{"compound": "PbIn2O5", "space_group": "Cmcm, No. 63", "method": "DD-r²SCANH with spin-orbit coupling", "calculated band gap [eV]": 2.28}
{"compound": "GdCd3", "space_group": "P63/mmc, No. 194", "method": "r²SCAN", "total magnetic moment per atom [μB per atom]": 0.00}
{"compound": "Rb2AlH5", "space_group": "P4/mmm, No. 123", "method": "HSE06", "calculated band gap [eV]": 3.24}
{"compound": "ScVO3", "space_group": "Ibca, No. 73", "method": "r²SCAN+U+rVV10", "E_form [eV/atom]": -3.22}
{"compound": "Ag2BeGeS4", "space_group": "I-4, No. 82", "method": "r²SCAN", "K0 [GPa]": 71}
{"compound": "alacránite (As8S9)", "expt.": "density 3.43 g/cm³ (alacranite, calculated from cell, X-ray cell)", "method": "HSE06+D3", "calculated direct band gap [eV]": 2.36, "calculated density [g/cc]": 3.72, "energy above the convex hull of competing phases [meV per atom]": 8}
{"compound": "Na4SiO4 (tetrasodium orthosilicate)", "space_group": "P-1, No. 2", "method": "r²SCAN", "K0 [GPa]": 65}
{"compound": "SrTi2Nb2O6", "space_group": "P4/mmm, No. 123", "method": "r²SCAN", "modulus of rigidity (G) [GPa]": 104, "elastic modulus [GPa]": 264}